DFT results

ScInGaN3 (space group P3m1), at 3 GPa by r2SCAN meta-GGA (remark: without LO-TO splitting) -> highest optical phonon frequency at Γ 648 cm⁻¹
InGa$_2$AlO$_6$ (space group R$\bar{3}$, No. 148), under 5 GPa pressure by r2SCAN meta-GGA (remark: without LO-TO splitting) -> highest optical phonon frequency at Γ 725 cm⁻¹
BaSrCuAs$_2$ (space group Cmc2$_1$, No. 36) by DFT (PBEsol) (remark: without LO-TO splitting) -> highest optical phonon frequency at Γ 201 cm⁻¹
MgCdZn3S5 (space group R3m) by MACE-MPA-0 (machine-learned potential) (remark: without LO-TO splitting) -> highest optical phonon frequency at Γ 356 cm⁻¹